N at the O position (NO) in monoclinic hafnium oxide [P2<sub>1</sub>/c, monoclinic] (most favourable atomic arrangement for each defect charge) was studied in DD-r²SCAN (remark: not checked against measurements), where its relaxation volume (charge +4, Fermi level at the valence band top) equals 7.9 Å³ and its relaxation volume (charge +4, Fermi level at the conduction band bottom) equals 12.9 Å³.
Within r²SCAN ΔSCF, a Zn atom (neighbours O at 1.97, 2.05 and 2.18 Å; H at 1.72 and 1.77 Å; nearest metal Zn at 2.69 Å; 1.7 Å from the defect) at an O vacancy holding two H (charge 0; as two H on metals; the missing O was bonded to 1 Ga and 3 Zn; nearest metals Zn at 1.7 Å, Zn at 1.9 Å, Zn at 2.5 Å, Ga at 3.1 Å and In at 3.4 Å) in amorphous InGaZnO4 (remark: not checked against measurements; a learned potential made the glass) is found to have a core-level Zn 2p binding-energy shift (relative to its element's mean in the defect-free film) of 0.11 eV.